amorphous Ti0.8Zr0.2O1.22N0.52 on 4H-SiC; r2SCAN with hybrid band edges (remark: a learned potential made the glass); hole tunneling barrier 0.851 eV
Ti$_{5}$Si$_{3}$ (0001) deposited on SnSe$_{2}$ (0001); r2SCAN+rVV10 (remark: this method failed a lab check: work of separation); work of separation per unit area 3.41 J/m2
PrCd (100) deposited on Mg$_{3}$P$_{2}$ (100); r2SCAN+rVV10; smallest cross-interface atomic separation 2.83 angstrom; interface dipole -1.13 eV
Mo$_{3}$Al/a-SiO$_{2}$ gate stack; r2SCAN with HSE06 band edges (remark: a learned potential made the glass; doubtful); p-type Schottky barrier height 5.252 eV
F-43m BAs(110) on F-43m ZnS(110); r2SCAN+rVV10 with HSE06 band edges; valence-band offset (BAs minus ZnS) 1.88 eV; conduction-band offset (BAs minus ZnS) 0.23 eV
Eu/CdTe (001) metal-semiconductor junction; r2SCAN with HSE06 band edges (remark: this method failed a lab check: a barrier's change between two contacts on one III–V crystal; this method failed a lab check: a barrier's change between two nitrides or other such compounds on Si or Ge); n-type Schottky barrier height 0.08 eV; p-type Schottky barrier height 1.16 eV
CaZrO$_{3}$ (100) deposited on α-W (110); r2SCAN+rVV10 (remark: an idealized interface; this method failed its lab check); clamped-ion inverse interface capacitance -2.6 m²/F; extra SiO₂-equivalent thickness with electronic screening only -0.9 angstrom
ZrGe$_{2}$ (010) deposited on NiGe (001); r2SCAN+rVV10; work of separation per unit area 2.50 J/m2; smallest cross-interface atomic separation 2.42 angstrom; work function difference (ZrGe$_{2}$ minus NiGe) -0.19 eV
CoSi/Si (100) metal-semiconductor junction, with Ge segregation; r2SCAN with HSE06 band edges (remark: this method failed its lab check); n-type Schottky barrier height 0.65 eV; p-type Schottky barrier height 0.47 eV
Im-3m Nb(111) on P63/mmc InSe(0001); r2SCAN+rVV10 (remark: this method failed a lab check: work of separation); work of separation per unit area 2.39 J/m2
ZrGa$_{2}$/β-Ga$_{2}$O$_{3}$ (100) metal-semiconductor junction; r2SCAN with HSE06 band edges (remark: this method failed its lab check); n-type Schottky barrier height 0.09 eV; p-type Schottky barrier height 4.10 eV
P63/mmc C(0001) on P42/m La2Pd2O5(100); r2SCAN+rVV10; smallest cross-interface atomic separation 2.74 angstrom; interface dipole -0.16 eV
Xe (111) deposited on Ta$_{2}$O$_{5}$ (100); r2SCAN+rVV10; work of separation per unit area 0.20 J/m2; smallest cross-interface atomic separation 3.42 angstrom; interface dipole -0.08 eV
P-3m1 PtSe2(0001) on Pnma SrV2O6(100); r2SCAN+rVV10 with HSE06 band edges (remark: this method failed a lab check: a barrier's change between two metals on one substrate); n-type Schottky barrier height 0.50 eV; p-type Schottky barrier height 3.71 eV
Zr$_{3}$Si (110) deposited on AlP (110); r2SCAN+rVV10 (remark: this method failed a lab check: work of separation); work of separation per unit area 2.74 J/m2
PdSn3 on ZnO(10-10); r2SCAN with HSE06 band edges (remark: this method failed its lab check); n-type Schottky barrier height -0.02 eV; p-type Schottky barrier height 2.52 eV
Y-for-Ti substitution at the interface of an Ti(0001) film on 4H-SiC(0001), 3.05×10¹⁴/cm²; DFT (r2SCAN) (remark: an idealized interface; this method failed its lab check on Si and Ge); change in electron barrier height upon doping 0.04 eV
Bi (01-12) deposited on CoF$_{2}$ (100); r2SCAN+rVV10 (remark: this method failed a lab check: work of separation); work of separation per unit area 0.31 J/m2
film of Ta (110) on delafossite-type PtCoO$_{2}$ (11−20); r2SCAN+rVV10 (remark: this method failed its lab check); interface separation energy 4.50 J/m2; metal–substrate work of adhesion W$_{a}$ (not exceeding 2σ_metal) 4.50 J/m2; wetting angle θ 55 deg
crystalline Ta$_{3}$MoC$_{4}$/a-Al$_{2}$O$_{3}$ gate stack, with 7 O/nm² at the interface; r2SCAN with HSE06 band edges (remark: a learned potential made the glass; doubtful); p-type Schottky barrier height 3.963 eV
WO$_{3}$ (001) deposited on La$_{2}$Si$_{2}$O$_{7}$ (011); r2SCAN+rVV10; work of separation per unit area 0.44 J/m2; smallest cross-interface atomic separation 2.50 angstrom; interface dipole 2.06 eV
AlInP$_{2}$ (100) [zincblende (110)] on top of PbZrO$_{3}$ (001); r2SCAN+rVV10 with HSE06 band edges; valence-band offset (AlInP$_{2}$ minus PbZrO$_{3}$) 2.32 eV; conduction-band offset (AlInP$_{2}$ minus PbZrO$_{3}$) 0.97 eV
Mo$_{2}$GaC (0001) deposited on InGaN$_{2}$ (100) [wurtzite (11-20)]; r2SCAN+rVV10 (remark: this method failed a lab check: work of separation); work of separation per unit area 3.39 J/m2
TaSi$_{2}$/InGaAs$_{2}$ (110) metal-semiconductor junction; DFT (r2SCAN); areal energy density of the interface 1.65 J/m2
rhombohedral Ga$_{2}$O$_{3}$ (10-11) deposited on CaGa$_{4}$O$_{7}$ (20-1); r2SCAN+rVV10; work of separation per unit area 1.79 J/m2; smallest cross-interface atomic separation 1.80 angstrom; interface dipole 0.63 eV
P-3m1 SiTe2(10-10) on P-3m1 AgScSe2(10-10); r2SCAN+rVV10; smallest cross-interface atomic separation 2.61 angstrom; interface dipole -0.55 eV
film of Re (0001) on X2 oxyorthosilicate-type Y$_{2}$SiO$_{5}$ (−111); r2SCAN+rVV10; interfacial separation 2.26 angstrom
film of Au (001) on B-terminated rhenium diboride-type ReB$_{2}$ (0001); r2SCAN+rVV10; interface separation energy 1.66 J/m2; metal–substrate work of adhesion W$_{a}$ (not exceeding 2σ_metal) 1.66 J/m2; wetting angle θ 79 deg; interfacial separation 2.15 angstrom
Fm-3m GeTe(100) on P4/nmm NdOBr(001); r2SCAN+rVV10 with HSE06 band edges (remark: 4f levels left out); valence-band offset (GeTe minus NdOBr) 3.55 eV; conduction-band offset (GeTe minus NdOBr) -1.66 eV
NbNi$_{3}$/O-terminated diamond (111) metal-semiconductor junction; r2SCAN with HSE06 band edges (remark: this method failed its lab check); n-type Schottky barrier height 3.42 eV; p-type Schottky barrier height 1.87 eV
P213 ZrOS(110) on Pca21 Bi2MoO6(100); r2SCAN+rVV10; work of separation per unit area 1.36 J/m2; smallest cross-interface atomic separation 2.05 angstrom; interface dipole 0.63 eV
amorphous Sc0.6Sn0.4O1.7 on GaAs; DFT (r2SCAN) (remark: a learned potential made the glass; this method failed its lab check); gate insulator density ρ$_{ins}$ 4.615 g/cm^3; relative permittivity of the insulating film at optical frequencies 3.820